Calculated properties

a-InGaZnO4 (low density, 5.24 g/cc), O atom (bonded to 2 In and 2 Zn at 1.88 to 2.27 Å), sample 5, generated by quenching, no defect introduced | r²SCAN with semicore states (remark: such values missed their lab check; a learned potential made the glass) | C_Q(¹⁷O): -0.72 MHz
amorphous indium gallium zinc oxide with an atomic ratio of In:Ga:Zn = 3:1:2, O atom (bonded to 1 In, 1 Ga and 2 Zn; 3.24 Å from the defect) at interstitial H (charge -1; as H on metal; nearest metals In at 1.8 Å, Zn at 1.8 Å, In at 2.8 Å, Zn at 2.8 Å and Zn at 3.0 Å) | LAK on r²SCAN geometries (remark: such values missed their lab check; a learned potential made the glass; usually not the lowest form at this charge; includes a lasting rearrangement of the glass) | C_Q(¹⁷O): -2.67 MHz
amorphous In-Ga-Zn oxide (In:Ga:Zn = 2:1:2), O atom (bonded to 1 In and 2 Zn; 3.56 Å from the defect) at an O vacancy (charge 0; the missing O was bonded to 2 In and 2 Zn; nearest metals In at 2.0 Å, In at 2.2 Å, Zn at 2.6 Å, Zn at 3.1 Å and In at 3.7 Å) | DFT-r2SCAN (remark: such values missed their lab check; a learned potential made the glass; it may ionize in a larger cell) | C_Q(¹⁷O): 4.19 MHz | EFG asymmetry parameter η: 0.80
amorphous Ga-Zn-O with Ga:Zn = 1:1, O atom (bonded to 2 Ga and 1 Zn; 2.69 Å from the defect) at an O vacancy holding one H (charge -1; as H on metal; the missing O was bonded to 3 Ga; nearest metals Ga at 1.8 Å, Ga at 1.9 Å, Ga at 2.3 Å, Zn at 3.1 Å and Zn at 3.2 Å) | DFT-r2SCAN (remark: such values missed their lab check; a learned potential made the glass; metals trap two of the electrons, and in HSE06 such forms are almost never as stable as charge +1) | C_Q(¹⁷O): 3.33 MHz | EFG asymmetry parameter η: 0.26